| Formula | Space group | System | observed | Theory | Remark | Result |
|---|---|---|---|---|---|---|
| BPt3Sc | Cmm2 | - | - | linear response in LDA | - | largest Stoner factor 0.26 |
| GdLaO7Ti2 | P21 | - | - | r²SCAN+U | - | shear modulus 79 GPa; Young's modulus 203 GPa |
| NOF | P212121 | - | - | the Bethe-Salpeter equation for an X-ray absorption spectrum (on r²SCAN's bands) | - | cross-section at the first peak of the O K edge by the Bethe-Salpeter equation 5.00 Mb |
| Ni2RhIr2 | C2/m | - | - | r²SCAN+rVV10 | - | shear modulus 152 GPa; Young's modulus 388 GPa |
| GeSe4Zn2 | I-42m | temperature: 900, bands: hse06, carriers: electrons, doping: 19 | - | strained cells' levels (r²SCAN, without spin-orbit coupling) | - | electrons' deformation potential 2.6 eV |
| Zr2Ta3C4O | R-3m | - | - | GGA-PBEsol | - | logarithmic mean energy of the phonons that couple 24.8 meV; London penetration depth without defects 43 nm; coherence length without defects 41 nm; spread of the superconducting gap over the Fermi surface 36 %; product of λ and the phonons' mean square energy 1246 meV² |
| AlAs2Ga | P3m1 | (10-13) facet | - | r²SCAN+rVV10 | - | surface energy 1.03 J/m² |
| ScHf3Be4Ge4 | P-3m1 | (10-14) surface | - | GGA-PBEsol | - | surface energy 1.83 J/m² |
| GaLiSb4 | F222 | - | - | an independent-particle absorption spectrum (r²SCAN+rVV10, shifted to G0W0's gap) | - | theoretical height of the onset of absorption above the band gap 0.26 eV; birefringence at 589 nm 2.540; refractive index at 589 nm 5.61 |
| geikielite (magnesium titanate) | - | - | - | r²SCAN | - | magnetic moment 0.00 μB per atom |
| BaLaS4Sc2Se2Tl | Cmmm | - | - | HSE | - | theoretical band gap 1.38 eV |
| BiTe (bismuth monotelluride) | R-3m | - | BiTe (tsumoite, P-3m1): density = 8.16 g/cm³ (natural mineral, directly measured) | r²SCAN+rVV10 | - | density 8.44 g/cm³; energy above competing phases 235 meV/atom; cohesive energy 2.52 eV/atom; states at Fermi level 0.61 per eV per atom |
| AgCuGeMgTe4 | I-4 | temperature: 300 | - | Boltzmann equation in r²SCAN+rVV10 | - | mean lattice thermal conductivity at 300 K by the Boltzmann equation in r2SCAN 2.32 W/(m K); lattice thermal conductivity in its worst direction at 300 K by the Boltzmann equation in r2SCAN 2.29 W/(m K); ratio of the best direction's lattice thermal conductivity to the worst's at 300 K by the Boltzmann equation in r2SCAN 1.02; mean width of the phonons, as a share of their frequency, at 300 K by the Boltzmann equation in r2SCAN 2.39 %; share of the lattice thermal conductivity that is tunnelling between modes at 300 K by the Boltzmann equation in r2SCAN 2.99 % |
| SnWO4 (tin tungstate) | P21/c | - | - | r²SCAN, from the optical spectrum | - | plasma energy of the free electrons 1.30 eV |
| KBiO3 (potassium bismuthate) | Cmcm | - | - | HSE | - | volume 15.2 Å³ per atom |
| CuLi3S8 | Pc | - | - | r²SCAN | - | density 2.68 g/cm³; energy above competing phases 92 meV/atom; cohesive energy 3.20 eV/atom; states at Fermi level 0.28 per eV per atom |
| Cl8S10Sn7Te3 | P1 | gap: HSE06, wavelength: 193, period: 100, width: 30, height: 150 | - | r²SCAN+rVV10 with the gap of HSE06, with independent particles | - | film's refractive index n at 193 nm 2.26; film's extinction coefficient k at 193 nm 1.41 |
| CMg10N5O9TaTi4 | P3m1 | - | - | r²SCAN | - | width of the hyperbolic range of photon energy 0.41 eV; chroma C* 23; lightness L* 39; redness a* 23; yellowness b* -3; least plasma energy over polarisations 0.00 eV |
| Y2Mo3O12 (yttrium molybdate) | P-1 | - | - | r²SCAN | - | formation energy -2.72 eV per atom |
| CrSiS3 | C2/m | temperature: 300 | - | Boltzmann equation in r²SCAN+rVV10 | without scattering by spins | mean lattice thermal conductivity in r2SCAN with dispersion forces at 300 K 32.9 W/(m K); lattice thermal conductivity in its worst direction at 300 K by the Boltzmann equation in r2SCAN 2.84 W/(m K); ratio of the best direction's lattice thermal conductivity to the worst's at 300 K by the Boltzmann equation in r2SCAN 17.37 |
| Ge2InRbSn3 | Cmc21 | temperature: 300, bands: hse06, doping: 19 | - | Boltzmann transport with scattering in proportion to the density of states (r²SCAN's bands fitted to HSE06's, with spin-orbit coupling) | - | Seebeck coefficient with 10¹⁹ electrons per cm³ at 300 K, with scattering in proportion to the density of states -80 μV/K; Seebeck coefficient with 10¹⁹ holes per cm³ at 300 K, with scattering in proportion to the density of states 154 μV/K |
| Al2S4V | R-3m | - | - | r²SCAN+rVV10 | - | volume 19.9 Å³ per atom |
| Ni3U | P63/mmc | (10-10) facet | - | r²SCAN | - | surface energy 1.84 J/m² |
| AlN3O3Si3 | Amm2 | - | - | r²SCAN | - | bulk modulus 130 GPa |